Simulation summary

According to transition-state theory on ωB97M-V//r2SCAN+rVV10, the reaction O-[C4H12NSi]* + MoO2Cl2 → O-MoOCl2(O[C4H12NSi])* at a full inhibitor layer of bis(dimethylamino)dimethylsilane (bound by SiMe2(NMe2)2 + H* → SiC4H12N* + C2H7N; 1.8 per nm²), less one molecule per cell, on a-Al2O3 with a surface OH coverage of 7.2 per nm² (1.11 nm² supercell, gas pressure 10 Pa) (remark: not checked against measurements; an unconfirmed saddle; one patch of a glass that a learned potential made; other bonds change too; the product can fall back, so it assumes a further step that takes 1 s; the slab has a lower form; with estimated vibrations) has a lg(r_net / s⁻¹) per site, competing pathways excluded, T = 250 °C of -3.9, a lg(r_net / s⁻¹) per site, competing pathways excluded, T = 400 °C of -6.0 and a lg(r_net / s⁻¹) per site, competing pathways excluded, T = 550 °C of -7.4.

According to transition-state theory on ωB97M-V//r2SCAN+rVV10, the reaction O-H* + CoCp(CO)2 → O-Co(CO)2* + CpH (CoCp(CO)2 = dicarbonyl(cyclopentadienyl)cobalt) on methylated amorphous SiO2 (a model of SiOCH), with 2.8 Si-CH3 and 1.4 OH per nm² (1.45 nm² cell, gas at 10 Pa) (remark: r2SCAN+rVV10 missed its lab check on sticking probabilities; a structure isn't fully relaxed; one patch of a glass that a learned potential made; the slab may have a lower form) has a lg(r_net / s⁻¹) per site, competing pathways excluded, T = 150 °C of -14.6, a lg(r_net / s⁻¹) per site, competing pathways excluded, T = 250 °C of -12.0, a lg(r_net / s⁻¹) per site, competing pathways excluded, T = 350 °C of -10.2 and a lg(r_net / s⁻¹) per site, competing pathways excluded, T = 450 °C of -8.9.

According to transition-state theory on optB88-vdW//r2SCAN+rVV10, the reaction [C4H9S]* + Hf(MeCp)2Me2 → Me* + [C4H9S]Hf(MeCp)2Me (Hf(MeCp)2Me2 = dimethylbis(methylcyclopentadienyl)hafnium) at a full inhibitor layer of butanethiol (bound by BuSH + OH* → C4H9S* + H2O; 3.3 per nm²), less one molecule per cell, on a-HfO2 with a surface OH coverage of 6.7 per nm² (1.19 nm² supercell, gas pressure 10 Pa) (remark: not checked against measurements; one patch of a glass that a learned potential made; with estimated vibrations) has a lg(r_net / s⁻¹) per site, competing pathways excluded, T = 150 °C of -14.6, a lg(r_net / s⁻¹) per site, competing pathways excluded, T = 250 °C of -11.0 and a lg(r_net / s⁻¹) per site, competing pathways excluded, T = 350 °C of -8.5.

At the transition-state theory on rev-vdW-DF2//r2SCAN+rVV10 level, the reaction N-[C3H7Cl2Si]* + HfCp(NMe2)3 → N-Hf(C5H5)(NMe2)2* + [C3H7Cl2Si]NMe2 (HfCp(NMe2)3 = (cyclopentadienyl)tris(dimethylamido)hafnium) at a full inhibitor layer of trichloro(propyl)silane (bound by Si(nPr)Cl3 + H* → SiC3H7Cl2* + HCl; 2.6 per nm²), less one molecule per cell, on a-Si3N4 slab terminated by NH2 (4.3 nm⁻²) and NH (4.3 nm⁻²) (1.16 nm² supercell, gas pressure 10 Pa) (remark: not checked against measurements; from a constrained structure, not a true saddle; its edge-sharing tetrahedra may be unusually reactive; one patch of a glass that a learned potential made; the final products' energy is unknown; the slab has a lower form; with estimated vibrations) shows a lg(r_net / s⁻¹) per site, competing pathways excluded, T = 150 °C of -46.3, a lg(r_net / s⁻¹) per site, competing pathways excluded, T = 250 °C of -38.8 and a lg(r_net / s⁻¹) per site, competing pathways excluded, T = 350 °C of -33.6.

According to transition-state theory on optB88-vdW//r2SCAN+rVV10, the reaction [CH2O]* + Hf(NMe2)4 → NMe2* + [CH2O]Hf(NMe2)3* (Hf(NMe2)4 = tetrakis(dimethylamido)hafnium) at a full inhibitor layer of trimethoxy(propyl)silane (bound by Si(nPr)(OMe)3 → SiC5H13O2* + CH2O* + ½ H2; 2.0 per nm²) on clean (110) facet of W (1.48 nm² supercell, gas pressure 10 Pa) (remark: not checked against measurements; an unconfirmed saddle; the product can fall back, so it assumes a further step that takes 1 s; with estimated vibrations) has a lg(r_net / s⁻¹) per site, competing pathways excluded, T = 150 °C of -27.1, a lg(r_net / s⁻¹) per site, competing pathways excluded, T = 250 °C of -25.7 and a lg(r_net / s⁻¹) per site, competing pathways excluded, T = 350 °C of -24.7.

According to transition-state theory on optB88-vdW//r2SCAN+rVV10, the reaction [C4H9S]* + Ti(NMe2)4 → NMe2* + [C4H9S]Ti(NMe2)3 (Ti(NMe2)4 = tetrakis(dimethylamido)titanium) at a full inhibitor layer of butanethiol (bound by BuSH → C4H9S* + ½ H2; 5.7 per nm²), less one molecule per cell, on clean (0001) facet of Ru (1.57 nm² supercell, gas pressure 10 Pa) (remark: not checked against measurements; from a constrained structure, not a true saddle; the final products' energy is unknown; with estimated vibrations) has a lg(r_net / s⁻¹) per site, competing pathways excluded, T = 150 °C of -46.5, a lg(r_net / s⁻¹) per site, competing pathways excluded, T = 250 °C of -39.0 and a lg(r_net / s⁻¹) per site, competing pathways excluded, T = 350 °C of -33.8.